When thermal atomic layer deposition of W on W(110) using WH2Cp2 followed by N$_2$O (doses: 10 Pa for 2 s then 100 Pa for 10 s, with 5 s purges) is calculated with a mean-field microkinetic model on r2SCAN+rVV10//rev-vdW-DF2 (worse than guessing on published processes) (remark: this model missed its lab check; the precursor already loosens a ligand as it lands; the model has no sink for the precursor's carbon, so any that stays limits growth; saturation is unsure, as dense layers rebuild the surface; no growth of W, with solid WO3 favoured; that may be false, as this functional puts deposition too far uphill), the net number of W atoms deposited per unit area per cycle at 100 °C is 0.00 atoms/nm² and the net number of W atoms deposited per unit area per cycle at 200 °C is 0.00 atoms/nm².